DFT results

HSE06 on r2SCAN geometries run on non-crystalline InGaZnO₄, Ga atom (neighbours O at 1.79, 1.84 and 1.85 Å; nearest metal Zn at 2.97 Å; 2.17 Å from the defect) at an O vacancy holding one H (charge 0; as H on metal; the missing O was bonded to 2 Ga and 2 Zn; nearest metals Zn at 1.7 Å, Zn at 2.0 Å, Ga at 2.2 Å, Ga at 2.4 Å and Zn at 3.4 Å) (remark: a learned potential made the glass; this form is never the stable one in HSE06) finished: net s spin on the atom (in its PAW sphere) = 0.036 electrons, net p spin on the atom (in its PAW sphere) = 0.075 electrons, net d spin on the atom (in its PAW sphere) = 0.021 electrons